With RPBE//r2SCAN+rVV10, we obtain for the reaction RuCp2 → Ru(C5H5)* + C5H5* (RuCp2 = bis(cyclopentadienyl)ruthenium) on W(110), with half a layer of O in threefold hollows (2×1) (1.13 nm² cell) (remark: not checked against measurements) a reaction energy with the products still adsorbed and the surface annealed, referenced to the separated reactants of 1.94 eV.
Calculations on the reaction Ru(EtCp)2 → C14H17Ru* + H* (by C-H scission, on the surface's metal atoms; Ru(EtCp)2 = bis(ethylcyclopentadienyl)ruthenium) at a full inhibitor layer of (dimethylamino)dimethyl(octyl)silane (bound by SiMe2(nOct)(NMe2) → SiC12H28N* + ½ H2; 1.1 per nm²) on TiN (100), bare (cell footprint 1.78 nm², gas pressure set to 10 Pa) with transition-state theory on r2SCAN+rVV10 (remark: not checked against measurements; its electronic state is in doubt; with estimated vibrations) yield an activation energy for reaction out of the adsorbed state from the Arrhenius equation at 250 °C of 1.60 eV, a log10 of the prefactor of the reaction from the adsorbed state in s⁻¹ at 250 °C of 13.5 and a log10 of the surface reaction rate constant relative to the adsorbed state, k in s⁻¹, T = 250 °C of -2.0.
With transition-state theory on optB88-vdW//r2SCAN+rVV10, we obtain for the reaction Ru(cymene)(chd·H)* + H2 → RuH(cymene)* + chd·H2 on amorphous HfO2 with 6.7 OH per nm², carrying the product of O-H* + Ru(cymene)(chd) → O-Ru(cymene)(chd·H)* (1.19 nm² cell, gas at 10 Pa) (remark: not checked against measurements; a lower path may exist; an unconfirmed saddle; one patch of a glass that a learned potential made; with estimated vibrations) a log10 of the net turnover frequency in s⁻¹ at 150 °C, neglecting competing reactions of -11.8, a log10 of the net turnover frequency in s⁻¹ at 250 °C, neglecting competing reactions of -8.4, a log10 of the net turnover frequency in s⁻¹ at 350 °C, neglecting competing reactions of -6.5 and a log10 of the net turnover frequency in s⁻¹ at 450 °C, neglecting competing reactions of -5.2.
Calculations on the reaction O-H* + NiCp2 → O-Ni(C5H5)* + CpH (NiCp2 = bis(cyclopentadienyl)nickel) on a-SiO2 (4.1 OH/nm²) (cell footprint 1.45 nm², gas pressure set to 10 Pa) with transition-state theory on r2SCAN+rVV10 (remark: this method missed its lab check on sticking probabilities; one patch of a glass that a learned potential made; the adsorbed and transition states count from slightly different forms of the surface; the reference surface relaxed to a lower form; the slab has a lower form) yield a log10 of the net turnover frequency in s⁻¹ at 150 °C, neglecting competing reactions of -2.0, a log10 of the net turnover frequency in s⁻¹ at 250 °C, neglecting competing reactions of -1.5, a log10 of the net turnover frequency in s⁻¹ at 350 °C, neglecting competing reactions of -1.3 and a log10 of the net turnover frequency in s⁻¹ at 450 °C, neglecting competing reactions of -1.0.